First-principles data

r2SCAN+rVV10 run on amorphous HfO2 with 6.7 OH per nm², reaction O-[C3H9Si]* + GaCl3 → O-GaCl2* + [C3H9Si]Cl at a full inhibitor layer of (dimethylamino)trimethylsilane (bound by SiMe3(NMe2) + H* → SiC3H9* + C2H7N; 2.5 per nm²), 1.19 nm² cell (remark: not checked against measurements; one patch of a glass that a learned potential made) finished: TS energy relative to separated reactants = -0.01 eV, activation barrier relative to the adsorbed state = 1.92 eV, energy change of reaction from isolated reactants to adsorbed products = -1.48 eV, ΔE_rxn (separated reactants → separated products) = -1.11 eV
optB88-vdW//r2SCAN+rVV10 run on clean TiN(100), reaction [CH3O]* + Mo(CO)6 → [CH3O]Mo(CO)5* + CO at a full inhibitor layer of trimethoxy(propyl)silane (bound by Si(nPr)(OMe)3 → SiC5H13O2* + CH3O*; 1.7 per nm²), less one molecule per cell,, supercell area of 1.78 nm² (remark: not checked against measurements; other bonds change too) finished: energy change of reaction from isolated reactants to adsorbed products = -1.40 eV, ΔE_rxn (separated reactants → separated products) = -0.32 eV
transition-state theory on HSE06-D3(BJ)//r2SCAN+rVV10 run on a-SiO2 (4.1 OH/nm²), reaction O-[C3H9Si]* + Y(MeCp)3 → O-Y(MeCp)2* + [C3H9Si]MeCp (Y(MeCp)3 = tris(methylcyclopentadienyl)yttrium) at a full inhibitor layer of (dimethylamino)trimethylsilane (bound by SiMe3(NMe2) + H* → SiC3H9* + C2H7N; 2.8 per nm²), at a gas pressure of 10 Pa, in a 1.45 nm² simulation cell (remark: not checked against measurements; a higher saddle may lie on the way; a spectator ligand has slipped on or left its metal; one patch of a glass that a learned potential made; the slab has a lower form; with estimated vibrations) finished: log10 of the site-normalized net reaction rate in s⁻¹ at 150 °C, with competing channels neglected = -39.2, log10 of the site-normalized net reaction rate in s⁻¹ at 250 °C, with competing channels neglected = -32.2, log10 of the site-normalized net reaction rate in s⁻¹ at 350 °C, with competing channels neglected = -27.5